First-principles data

* In₃SbS₂ [Fmmm, #69]: WC density of states N(E) averaged over approximately E_F ± 0.4 eV 0.320 states/eV per atom
* Ca₂TaO₃ [C2/m, #12], on the lattice of Ca2VO3: DFT-HSE06 (remark: doubtful: a missing or small moment may come from starting with too little spin, or none) density of states N(E) averaged over approximately E_F ± 0.4 eV 0.229 states/eV per atom
* W₂Sn₂Te₅Se₃ [Pm, #6]: BEEF-vdW density of states N(E) averaged over approximately E_F ± 0.4 eV 0.395 states/eV per atom
* Ni2VSi3 [P-4m2]: DFT-HSE06 density of states N(E) averaged over approximately E_F ± 0.4 eV 0.410 states/eV per atom, largest normal-mode wavenumber at the simulation cell's Brillouin-zone center 398.0 cm^-1
* Sc₃Ni₂Zn [P4/mmm, #123]: DFT-HSE06 density of states N(E) averaged over approximately E_F ± 0.4 eV 0.507 states/eV per atom, largest normal-mode wavenumber at the simulation cell's Brillouin-zone center 263.9 cm^-1
* ScAlB₄ [P6/mmm, #191], 1 + 1 superlattice: HSEsol density of states N(E) averaged over approximately E_F ± 0.4 eV 0.147 states/eV per atom
* BaCa3Zn4Ge4 [C2/m]: DFT (LDA) density of states N(E) averaged over approximately E_F ± 0.4 eV 0.272 states/eV per atom
* Pt₄AlGa₃Ge₄ [P4̄3m, #215]: r2SCAN+SOC density of states N(E) averaged over approximately E_F ± 0.4 eV 0.276 states/eV per atom
* HfMoSn₂S₈ [C2/m, #12]: DFT-PBEsol density of states N(E) averaged over approximately E_F ± 0.4 eV 0.450 states/eV per atom
* Sc2ZnAl3 [P63/mmc]: DFT-r2SCAN density of states N(E) averaged over approximately E_F ± 0.4 eV 0.644 states/eV per atom
* Y₆P₃TeS₂ [C2/m, #12]: DFT (LDA) density of states N(E) averaged over approximately E_F ± 0.4 eV 0.317 states/eV per atom
* La₄Ga₂Pb₃Ge₃ [C2, #5]: HISS density of states N(E) averaged over approximately E_F ± 0.4 eV 0.366 states/eV per atom
* Ti2RhAl8 [P4/mmm]: WC density of states N(E) averaged over approximately E_F ± 0.4 eV 0.461 states/eV per atom
* Ni₃O₄ [Cmmm, #65]: optB86b-vdW+U (remark: not the ground state; doubtful) density of states N(E) averaged over approximately E_F ± 0.4 eV 0.698 states/eV per atom
* Mo₈Al₃B [P422, #89]: BLYP density of states N(E) averaged over approximately E_F ± 0.4 eV 0.719 states/eV per atom
* RuRh₃ [Pm3̄m, #221]: DFT-HSE06 density of states N(E) averaged over approximately E_F ± 0.4 eV 0.881 states/eV per atom
* Ta₂Nb₄Mo₃W₃ [Cm, #8]: rev-vdW-DF2 density of states N(E) averaged over approximately E_F ± 0.4 eV 0.743 states/eV per atom
* InGa₂N₂Sb [Imm2, #44]: optB88-vdW density of states N(E) averaged over approximately E_F ± 0.4 eV 0.199 states/eV per atom
* Ru₂CoPtNi₂Al₆ [I4mm, #107]: DFT-HSE06 density of states N(E) averaged over approximately E_F ± 0.4 eV 0.216 states/eV per atom, spin polarisation of the electronic states near the Fermi level 6.95 %, largest atomic spin magnetic moment 1.540 μ_B, RuPtNiAl₃–RuCoNiAl₃ mixing energy (P4mm endmembers as reference) -57.55 meV/atom
* Ge2SnSi5 [Cm]: DFT-PBEsol density of states N(E) averaged over approximately E_F ± 0.4 eV 0.078 states/eV per atom, largest normal-mode wavenumber at the simulation cell's Brillouin-zone center 485.5 cm^-1, GeSi₃–GeSn₃ mixing energy (Cmme endmembers as reference) 49.27 meV/atom
* YCuIn [P6̄2m, #189]: DFT-r2SCAN density of states N(E) averaged over approximately E_F ± 0.4 eV 0.471 states/eV per atom
* RuPt [P4/mmm, #123]: DFT (LDA) density of states N(E) averaged over approximately E_F ± 0.4 eV 1.275 states/eV per atom, enthalpy of mixing ΔH_mix with respect to pure Fm3̄m platinum and Fm3̄m ruthenium 20.13 meV/atom
* Mn3RuSn8 [P422]: mBEEF density of states N(E) averaged over approximately E_F ± 0.4 eV 0.516 states/eV per atom, spin polarisation of the electronic states near the Fermi level -14.63 %, largest atomic spin magnetic moment 3.708 μ_B
* Ag₂Sn [Cmcm, #63]: BEEF-vdW density of states N(E) averaged over approximately E_F ± 0.4 eV 0.348 states/eV per atom
* Sr₂Ir [Fm3̄m, #225]: DFT (LDA) density of states N(E) averaged over approximately E_F ± 0.4 eV 0.680 states/eV per atom
* Al₂Pt [I4/mcm, #140]: DFT-PBEsol density of states N(E) averaged over approximately E_F ± 0.4 eV 0.390 states/eV per atom, polarization-averaged intraband plasma energy 7.192 eV, basal-plane Drude plasma energy ħω_p 7.754 eV, c-axis Drude plasma frequency 5.909 eV, ⟨ρλ⟩ (orientational average) 9.060 10⁻¹⁶ Ω m², resistivity–mean free path product in the basal plane 8.008 10⁻¹⁶ Ω m²
* MgInGa₄Se₈ [F4̄3m, #216]: MS-PBEl density of states N(E) averaged over approximately E_F ± 0.4 eV 0.207 states/eV per atom
* fluorite-type PtSn₂ [Fm3̄m, #225]: TM (remark: doubtful) density of states N(E) averaged over approximately E_F ± 0.4 eV 0.423 states/eV per atom
* TiNb₃S₈ [C2/m, #12]: DFT (LDA) density of states N(E) averaged over approximately E_F ± 0.4 eV 0.483 states/eV per atom
* tetragonal manganese mononitride, +2.4% biaxial strain in the (001) plane, other dimensions held: DFT (LDA) density of states N(E) averaged over approximately E_F ± 0.4 eV 0.535 states/eV per atom, largest atomic spin magnetic moment 3.083 μ_B; vs measured: unstrained MnN (θ, tetragonally distorted rocksalt, I4/mmm): ordered moment = 3.3 μB (for Mn, 298 K, neutron powder diffraction)
* ZrMn₂Co₂Cu [Imm2, #44]: DFT (LDA) (remark: not the ground state) density of states N(E) averaged over approximately E_F ± 0.4 eV 1.262 states/eV per atom, spin polarisation of the electronic states near the Fermi level 11.63 %, largest atomic spin magnetic moment 0.985 μ_B
* Ru₅CoAl₆ [P4/mmm, #123]: DFT-PBEsol density of states N(E) averaged over approximately E_F ± 0.4 eV 0.731 states/eV per atom